Simulation summary

Q: What does ωB97M-V/SMD//B3LYP-D4 with no outer waters give for the aqueous conversion of [Hf(HO2)(OH)(H2O)5]²⁺ (distorted dodecahedral, singlet, ligand bound by 1 O and 1 OH, protonated at coordinated O) to [Hf(O2)(H2O)5]²⁺ (pentagonal bipyramidal, singlet, ligand bound by 2 O) (balanced by liquid water; ligand, in any protonation state: peroxide) (remark: not checked against measurements)?
A: The Gibbs energy change under standard-state conditions at 25 °C is 7.3 kJ/mol.

Q: What does LC-ωPBE-D3(BJ)/SMD//B3LYP-D4 with no outer waters give for the aqueous conversion of [Co(C10H12N2O8)(H2O)]²⁻ (capped trigonal prismatic, quartet, ligand bound by 2 amine N and 4 carboxyl O) to [Co(C10H12N2O8)]²⁻ (octahedral, quartet, ligand bound by 2 amine N and 4 carboxyl O) (balanced by liquid water; ligand, in any protonation state: ethylenediaminetetraacetate) (remark: not checked against measurements)?
A: The Gibbs energy change under standard-state conditions at 25 °C is -20.5 kJ/mol.

Q: What does r2SCAN-D4/SMD//B3LYP-D4 with no outer waters give for the aqueous conversion of [RuF(OH)2(H2O)3]⁺ (octahedral, triplet) to [RuOF(H2O)4]⁺ (octahedral, triplet) (balanced by liquid water) (remark: not checked against measurements)?
A: The Gibbs energy change under standard-state conditions at 25 °C is 11.9 kJ/mol.

Q: What does PBE0-D3(BJ)/SMD//B3LYP-D4 with no outer waters give for the aqueous conversion of [Co(C6H5O7)(OH)(H2O)2]²⁻ (distorted octahedral, quartet, ligand bound by 1 alcohol OH and 2 carboxyl O, protonated at coordinated alcohol O) to [Co(C6H5O7)(OH)]²⁻ (tetrahedral, quartet, ligand bound by 1 alcohol OH and 2 carboxyl O, protonated at coordinated alcohol O) (balanced by liquid water; ligand, in any protonation state: citrate) (remark: not checked against measurements)?
A: The Gibbs energy change under standard-state conditions at 25 °C is -1.0 kJ/mol.

Task: estimate the ωB97M-V/SMD//B3LYP-D4 with no outer waters result for the aqueous conversion of [Cu(C2H8N2)(OH)(H2O)2]⁺ (square pyramidal, doublet, ligand bound by 2 amine N) to [Cu(C2H8N2)(OH)(H2O)]⁺ (square planar, doublet, ligand bound by 2 amine N) (balanced by liquid water; ligand, in any protonation state: ethylenediamine) (remark: not checked against measurements).
Answer: Gibbs energy change under standard-state conditions at 25 °C 1.2 kJ/mol

Q: What does PBE0-D3(BJ)/SMD//B3LYP-D4 with no outer waters give for the aqueous conversion of [WO2(C2H5O2)(OH)(H2O)] (distorted octahedral, singlet, ligand bound by 1 alcohol O and 1 alcohol OH, protonated at coordinated alcohol O) to [WO(C2H4O2)(OH)2(H2O)] (octahedral, singlet, ligand bound by 2 alcohol O) (balanced by liquid water; ligand, in any protonation state: ethylene glycol) (remark: not checked against measurements)?
A: The Gibbs energy change under standard-state conditions at 25 °C is 2.8 kJ/mol.

Q: What does ωB97M-V/SMD//B3LYP-D4 with no outer waters give for the aqueous conversion of [Co(C2H6O7P2)(H2O)4]⁺ (octahedral, singlet, ligand bound by 2 phosphoryl O, protonated at alcohol O and phosphoryl O ×2) to [Co(C2H6O7P2)(H2O)3]⁺ (octahedral, quintet, ligand bound by 1 alcohol O and 2 phosphoryl O, protonated at phosphoryl O ×3) (balanced by liquid water; ligand, in any protonation state: 1-hydroxyethane-1,1-diphosphonate) (remark: not checked against measurements)?
A: The Gibbs energy change under standard-state conditions at 25 °C is 6.1 kJ/mol.

Q: What does LC-ωPBE-D3(BJ)/SMD//B3LYP-D4 with no outer waters give for the aqueous conversion of [BOF(OH)2]²⁻ (tetrahedral, singlet) to [BO2F]²⁻ (trigonal planar, singlet) (balanced by liquid water) (remark: not checked against measurements)?
A: The Gibbs energy change under standard-state conditions at 25 °C is 2.1 kJ/mol.

Q: What does LC-ωPBE-D3(BJ)/SMD//B3LYP-D4 with no outer waters give for the aqueous conversion of [Ni(HO2)(OH)(H2O)4] (octahedral, triplet, ligand bound by 1 O, protonated at O) to [Ni(HO2)(OH)(H2O)3] (square pyramidal, triplet, ligand bound by 1 O, protonated at O) (balanced by liquid water; ligand, in any protonation state: peroxide) (remark: not checked against measurements)?
A: The Gibbs energy change under standard-state conditions at 25 °C is 10.6 kJ/mol.

Task: estimate the ωB97M-V/SMD//B3LYP-D4 with no outer waters result for the aqueous conversion of [Al(C2H5O7P2)(H2O)4] (octahedral, singlet, ligand bound by 2 phosphoryl O, protonated at alcohol O and phosphoryl O) to [Al(C2H6O7P2)(OH)(H2O)3] (octahedral, singlet, ligand bound by 2 phosphoryl O, protonated at alcohol O and phosphoryl O ×2) (balanced by liquid water; ligand, in any protonation state: 1-hydroxyethane-1,1-diphosphonate) (remark: not checked against measurements).
Answer: Gibbs energy change under standard-state conditions at 25 °C 5.1 kJ/mol

Q: What does ωB97M-V/SMD//B3LYP-D4 with no outer waters give for the aqueous conversion of [La(C5H7O2)(H2O)7]²⁺ (tricapped trigonal prismatic, singlet, ligand bound by 2 carbonyl O) to [La(C5H7O2)(H2O)6]²⁺ (square antiprismatic, singlet, ligand bound by 2 carbonyl O) (balanced by liquid water; ligand, in any protonation state: acetylacetonate) (remark: not checked against measurements)?
A: The Gibbs energy change under standard-state conditions at 25 °C is 0.5 kJ/mol.

Task: estimate the r2SCAN-D4/SMD//B3LYP-D4 with no outer waters result for the aqueous conversion of [Zn(C2H3N3)(H2O)5]²⁺ (octahedral, singlet, ligand bound by 1 ring N, protonated at ring N) to [Zn(C2H3N3)(H2O)4]²⁺ (trigonal bipyramidal, singlet, ligand bound by 1 ring N, protonated at ring N) (balanced by liquid water; ligand, in any protonation state: 1,2,4-triazole) (remark: not checked against measurements).
Answer: Gibbs energy change under standard-state conditions at 25 °C 14.1 kJ/mol

Q: What does LC-ωPBE-D3(BJ)/SMD//B3LYP-D4 with no outer waters give for the aqueous conversion of [Ni(C2H3O2)(H2O)5]⁺ (octahedral, triplet, ligand bound by 1 carboxyl O) to [Ni(C2H3O2)(H2O)4]⁺ (octahedral, triplet, ligand bound by 2 carboxyl O) (balanced by liquid water; ligand, in any protonation state: acetate) (remark: not checked against measurements)?
A: The Gibbs energy change under standard-state conditions at 25 °C is 1.3 kJ/mol.

Q: What does ωB97M-V/SMD//B3LYP-D4 with no outer waters give for the aqueous conversion of [Ni(C7H3NO4)(H2O)3] (octahedral, triplet, ligand bound by 2 carboxyl O and 1 ring N) to [Ni(C7H3NO4)(H2O)4] (octahedral, triplet, ligand bound by 1 carboxyl O and 1 ring N) (balanced by liquid water; ligand, in any protonation state: dipicolinate) (remark: not checked against measurements)?
A: The Gibbs energy change under standard-state conditions at 25 °C is 18.7 kJ/mol.

Q: What does ωB97M-V/SMD//B3LYP-D4 with no outer waters give for the aqueous conversion of [TiF3(OH)2]⁻ (trigonal bipyramidal, singlet) to [TiF3(OH)2(H2O)]⁻ (octahedral, singlet) (equation balanced using liquid H2O) (remark: not checked against measurements)?
A: The Gibbs energy change under standard-state conditions at 25 °C is 7.7 kJ/mol.

Task: estimate the r2SCAN-D4/SMD//B3LYP-D4 with no outer waters result for the aqueous conversion of [Cu(H2PO4)(H2O)3] (roughly tetrahedral, singlet, ligand bound by 1 phosphoryl O, protonated at phosphoryl O ×2) to [Cu(H2PO4)(H2O)2] (T-shaped, singlet, ligand bound by 1 phosphoryl O, protonated at phosphoryl O ×2) (balanced by liquid water; ligand, in any protonation state: phosphate) (remark: not checked against measurements).
Answer: Gibbs energy change under standard-state conditions at 25 °C -11.2 kJ/mol